According to r²SCAN, Ni₂Pt₃Cu (P4/mmm, #123) has a DOS(EF) (with SOC) of 0.84 per eV per atom and a cohesive energy per atom with spin-orbit coupling (SOC) of 4.88 eV/atom.
At the r²SCAN level, Y₄Sn₂C (I4/mmm, #139) shows a DOS(EF) (with SOC) of 0.06 per eV per atom.
According to r²SCAN, Hf2FeAu (P4/mmm) has a DOS(EF) (with SOC) of 0.59 per eV per atom.
According to r²SCAN, Hf₃Pd₄Al (P4/mmm, #123) has a DOS(EF) (with SOC) of 0.63 per eV per atom.
At the r²SCAN level, Ta₂NbRuPt₂ (Pmma, #51) shows a DOS(EF) (with SOC) of 0.69 per eV per atom and a cohesive energy per atom with spin-orbit coupling (SOC) of 6.80 eV/atom.
At the r2SCAN+rVV10 level, U₂NiSb₄ (P-4m2, #115) shows a DOS(EF) (with SOC) of 0.51 per eV per atom.
At the r²SCAN level, Ag₄SbTe (P4/mmm, #123) shows a DOS(EF) (with SOC) of 0.20 per eV per atom.
At the r²SCAN level, Sc₄SbPSe₂ (P2/m, #10) shows a DOS(EF) (with SOC) of 0.46 per eV per atom.
At the r²SCAN level, Ta2Nb4C3As3 (C2/c) shows a DOS(EF) (with SOC) of 0.31 per eV per atom.
According to r2SCAN+rVV10, ordered In₂Sn₀.₅Ge₀.₅Se₄ (R3m, #160) has a DOS(EF) (with SOC) of 0.26 per eV per atom.
According to r²SCAN, Ac₂MnN₄ (P2₁/m, #11) has a DOS(EF) (with SOC) of 0.35 per eV per atom.
At the r2SCAN+rVV10 level, YSnOS₂ (P4/nmm, #129) shows a DOS(EF) (with SOC) of 0.13 per eV per atom.
At the r²SCAN level, VRhIr₂ (Ama2, #40) shows a DOS(EF) (with SOC) of 0.42 per eV per atom and a cohesive energy per atom with spin-orbit coupling (SOC) of 6.19 eV/atom.
According to r2SCAN+rVV10, HfZrBiSb (P-3m1) has a DOS(EF) (with SOC) of 0.33 per eV per atom.
At the r²SCAN level, SrPtSn₂ (Cmcm, #63) shows a DOS(EF) (with SOC) of 0.40 per eV per atom.
At the r²SCAN level, AgNi5Te8 (F-43m) shows a DOS(EF) (with SOC) of 0.64 per eV per atom.